First-principles data

hydrogenated amorphous silicon carbonitride (SiCN:H) with 39% H (modelled as Si36N22C28H54), reaction Si-H + H2S → Si-SH + H2 of one molecule with one Si-H bond, at one 1.5 Å bond picked for a low transition state, with the attacked Si bonded to 2 H, 1 N and 1 C, and the leaving H to 1 Si, in the product
functional: r2SCAN+rVV10
remark: the glass is a bond-switching model
Bader charge on Si at the site of attack: 2.78 e
q_Bader(S of the molecule): -0.71 e